DFT results

monoclinic HfO2 (P21/c), La on Hf's site next to interstitial H, net spin 1 μB at charge -1 and 0 μB at charge -2, in a metastable form at charge -1 / HISS (remark: one charge is never the lowest (negative U); such values missed their lab check) / vertical emission energy for radiative electron capture at charge state -1: 1.27 eV / vertical excitation energy from the defect level to the CBM, initial charge state -2: 5.27 eV
diamond cubic elemental silicon (Fd-3m), carbon–gallium defect pair (C_i–Ga_Si), charge -1, Cs symmetry, local vibrational mode: the 2nd highest of 3 / DFT-r2SCAN / vibrational frequency in the harmonic approximation: 807 cm⁻¹ / vibrational wavenumber in the harmonic approximation using a cell with 64 sites and a single k point: 775 cm⁻¹ / harmonic vibrational wavenumber after ¹²C → ¹³C isotopic substitution of the defect's C: 785 cm⁻¹ / harmonic wavenumber for ²⁸Si → ³⁰Si substitution at a site 1.75 Å from the C atom of the defect: 801 cm⁻¹
a polycrystalline fluorite CoSi2 interconnect line with a 1 nm nonconducting liner, trench twice as deep as wide, 295 K, diffuse walls, grains as long as the conductor is wide / r2SCAN + a Boltzmann-Landauer line model (remark: not checked against measurements; some of the line model's inputs missed their lab checks; the comparison may favor copper; the grain boundaries' resistance may not be converged; a grain boundary is taken without spin, though a magnetic state lies lower; the grain boundaries' resistance may depend on the cell) / resistance ratio versus Cu with 1 nm liner at 10 nm trench width: 4.79 / resistance ratio versus Cu with 1 nm liner at 20 nm trench width: 4.80 / resistance ratio versus Cu with 1 nm liner at 50 nm trench width: 4.98
clean (110) surface of RuAl, surface Ru atom (bonded to 6 Al and 4 Ru, and to F of the adsorbate; level with the adsorbate-free surface's top heavy atom; one of 2 alike) beside reacted F2 (split into 2 × F (on Al and Ru)), θ = 1.00 nm⁻² / RPBE ΔSCF on r2SCAN+rVV10 geometries (remark: its lab check passed, but had no case like this; its calibration, in a metal, may not carry over; other products may be lower) / EB(Ru 3d5/2) (EF = 0, calibrated to one experimental line): 278.57 eV
polar orthorhombic (Pca21) ZrO2 with Ce on 6.25% of the cation sites, clamped to the polar phase's (111) plane at +2% biaxial strain, in its own lowest orientation, one quasi-random Zr30Ce2O64 cell / r2SCAN+rVV10 (remark: not checked against measurements) / energy above the polar Pca2_1 film: 0.0 meV per formula unit
Ru2B3 (P63/mmc), averaged over orientations, single crystal with fully diffuse surfaces / r2SCAN with spin–orbit coupling + a Boltzmann size-effect model (remark: not checked against measurements; its bulk resistivity comes from a calculation that missed its lab check) / resistivity of a 5 nm wide square wire at 295 K: 38.2 μΩ cm / resistivity of a 10 nm wide square wire at 295 K: 21.9 μΩ cm / resistivity of a 20 nm wide square wire at 295 K: 13.6 μΩ cm / resistivity of a 50 nm wide square wire at 295 K: 8.65 μΩ cm
Cl-transfer step from adsorbed Mo(CH3)Cl to the Mo(321) surface, Mo(CH3)Cl* → Mo(CH3)* + Cl* / rev-vdW-DF2 / dTS(Mo-Cl), breaking bond: 3.09 angstrom / magnitude of the imaginary vibrational wavenumber at the saddle point, slab kept rigid: 59 cm⁻¹ / transition-state net Bader charge of the adsorbate: -0.76 e / zero-point vibrational energy correction to the forward reaction barrier: -0.02 eV
cadmium monosulfide (F-43m), (111) nanotwin three interplanar spacings thick, two-interface total / DFT-r2SCAN / dilatation normal to the fault plane: -0.009 angstrom / −eΔφ across the fault, going toward the cation face (φ = electrostatic potential): 0.075 eV
gas-phase reaction MoOBr3 → MoOBr2 + Br / ωB97M-V//PBE0-D3(BJ) (remark: not checked against measurements) / ΔH_rxn at 298 K: 244.7 kJ/mol
low-density non-crystalline InGaZnO4 (mass density 5.24 g/cm³), O atom (bonded to 2 In, 1 Ga and 1 Zn; 3.26 Å from the defect) at an O vacancy (charge 0; the missing O was bonded to 1 In, 1 Ga and 1 Zn; nearest metals Ga at 1.5 Å, In at 1.9 Å, Zn at 3.0 Å, Zn at 3.4 Å and Zn at 3.7 Å) / DFT-r2SCAN (remark: not checked against measurements; a learned potential made the glass; with the core hole its sign may differ) / O 1s binding energy shift in the initial-state approximation, relative to the O mean in the pristine film: 0.08 eV / initial-state O 1s core-level binding energy shift relative to the same atom in the defect-free structure: -0.13 eV
bare Ru(0001) surface, etch step HF(g) → F (on 3 Ru) + H (on 3 Ru) (HF breaking its H-F bond), simulation cell with a 1.01 nm² cross-section parallel to the surface / r2SCAN+rVV10 (remark: not checked against measurements) / energy of adsorption before the reaction step (negative if bound): -0.33 eV / energy change from the separated reactants to the product: -1.17 eV
O atom elimination from MoO(OH) upon gas-phase electron capture to leave the Mo(OH)⁻ anion / CCSD(T)//ωB97X-D3(BJ) (remark: not checked against measurements; some of this molecule's thresholds have a large triples correction) / thermochemical onset at 0 K: 5.98 eV
pristine (0001) facet of α-phase Al2O3, Hf atom (in HfI3; bonded to 3 I, and to 3 O of the surface) of reacted HfI4 (split into HfI3 (on Al and O) and I (on Al)), θ = 0.73 nm⁻² / r2SCAN ΔSCF on r2SCAN+rVV10 geometries (remark: its lab check passed, but had no case like this; its calibration, in a metal, may not carry over; other products may be lower; less sure, as electrons probably drifted into a level that the hole pulls down; less sure for a transition metal in a compound) / Hf 4f7/2 core-electron binding energy (CEBE) from the adsorbate-free substrate's vacuum level on a scale anchored to one measured line: 22.79 eV
clean Si(001)-2×1, reaction SnCl2(g) → SnCl2* (addition to dangling bonds; the Sn atom bridges the two sites) at the two atoms of one dimer (bare Ge and bare Ge), 2.36 nm² cell / HSE06-D3(BJ)//r2SCAN+rVV10 (remark: not checked against measurements) / energy change on going from the separated reactants to the product: -1.19 eV
α-cristobalite SiO2(101) surface with 4.9 single silanols/nm², etch step (*O)3SiBr + HF(g) → (*O)3SiF + HBr(g) (HF replacing Br), computational cell spanning 1.63 nm² in the surface plane / rev-vdW-DF2//r2SCAN+rVV10 (remark: not checked against measurements) / energy change on adsorption of the intact reactant (negative if bound): -0.51 eV / net energy change from isolated reactants to isolated products: -0.51 eV / ΔE_rxn from isolated reactants to adsorbed products (before desorption): -0.79 eV / desorption energy of the gas-phase product: 0.28 eV
surface-bound CN on the (0001) facet of cobalt, 0.85 nm² of surface per periodic cell / rev-vdW-DF2 / WF at 4.7 per nm²: 5.75 eV / Δq_Bader per adsorbate (mean, negative for electron gain) at 4.7 nm⁻²: -0.90 e / WF at 8.2 per nm²: 6.95 eV / Δq_Bader per adsorbate (mean, negative for electron gain) at 8.2 nm⁻²: -0.64 e / WF at 9.4 per nm²: 7.48 eV / Δq_Bader per adsorbate (mean, negative for electron gain) at 9.4 nm⁻²: -0.58 e
tetragonal strontium titanium trioxide, titanium–oxygen divacancy (V_Ti–V_O), charge -1, spin 1/2, on the O site with 4 Sr and 2 Ti at a mean 2.49 Å, about C1 symmetry, nucleus: O with 1 Ti at 2.00 Å and 4 Sr at 2.49 to 3.06 Å, with the most spin / r2SCAN on HSE06 geometries (remark: this charge is never the stable one; some of the distortion may be the host's own; in a test radical the isotropic part was over 25% off the all-electron value) / ¹⁷O A_iso: -79.7 MHz / anisotropic part b of the ¹⁷O hyperfine interaction (A∥ = a_iso + 2b): -107 MHz
wurtzite GaN with In on 33.3% of the cation sites, (0001) film at +1% biaxial strain, one quasi-random Ga32In16N48 cell, lowest unconstrained path found for polarization reversal in 48 formula units / HSE06 on r2SCAN+rVV10 geometries / calculated VBM–CBM gap (at the transition state): 1.94 eV
the gas-phase reaction Si(CH3)2(N(CH3)2)2 + SiCl(OSiH3)3 → SiCl(CH3)2(N(CH3)2) + Si(OSiH3)3(N(CH3)2), second reactant: a molecular model of a chloride; surface modeled: silica / ωB97X-D3(BJ) / activation entropy at 298 K and 1 bar relative to the separated reactants on the singlet surface: -267.5 J/(mol K) / ΔZPE‡ (singlet, relative to separated reactants): 14.7 kJ/mol
gas-phase reaction SiH3CH3 → CH3 + SiH3 / a collision-limit estimate on ωB97M-V//PBE0-D3(BJ) with Lindemann falloff (remark: not checked against measurements) / decadic logarithm of the maximum rate coefficient in s⁻¹ at 300 °C in 100 Pa of N2: -16.5
Ag(100) + 3.0 Cl/nm² (adsorbed on the bare surface), reaction Cl(g) → Cl(surface), simulation cell with a 1.33 nm² cross-section parallel to the surface / rev-vdW-DF2//r2SCAN+rVV10 (remark: r2SCAN+rVV10 missed its lab check) / mean reaction energy between zero coverage and this coverage: -3.22 eV
In-Zn-O in the amorphous phase (In:Zn at. ratio 1:3), O atom (bonded to 1 In and 3 Zn; 3.33 Å from the defect) at an O vacancy (charge 0; the missing O was bonded to 1 In and 3 Zn; nearest metals Zn at 1.7 Å, Zn at 1.8 Å, In at 2.0 Å, Zn at 2.4 Å and In at 3.3 Å) / HSE06 on r2SCAN geometries (remark: such values missed their lab check; a learned potential made the glass) / ¹⁷O quadrupole coupling C_Q (eQV_zz/h): 1.95 MHz
In-Ga-O in the amorphous phase (In:Ga at. ratio 1:5), Ga atom (bonded to 4 O; 2.31 Å from the defect) at an O vacancy holding two H (charge +2; as one H on metal and a hydroxyl; the missing O was bonded to 3 Ga; nearest metals Ga at 2.0 Å, Ga at 2.2 Å, Ga at 2.6 Å, Ga at 3.2 Å and Ga at 3.4 Å) / LAK on r2SCAN geometries (remark: such values missed their lab check; a learned potential made the glass; the sign means little, as η is near 1) / quadrupole interaction constant C_Q of the ⁷¹Ga nucleus: -6.4 MHz
In-Zn-O in the amorphous phase (In:Zn at. ratio 2:1), In atom (bonded to 4 O; 3.57 Å from the defect) at an O vacancy holding one H (charge +1; as H on metal; the missing O was bonded to 3 In; nearest metals In at 2.0 Å, In at 2.1 Å, In at 2.8 Å, In at 3.3 Å and In at 3.7 Å) / HSE06 on r2SCAN geometries (remark: such values missed their lab check, which had only other elements; a learned potential made the glass) / ¹¹⁵In NMR quadrupolar coupling parameter C_Q: -296 MHz